Calculated properties

Calculations on tetragonal Rh8Pd [I4/mmm] with DFT-r2SCAN yield an energy of formation of 0.0 eV/atom. Calculations on a (10-10)-oriented rhombohedral LiInSe2 surface [R-3m] (6.7 Å thin film) with DFT-r2SCAN (remark: doubtful: it includes the strain energy of another functional's geometry) yield a surface energy of 0.4 J/m2.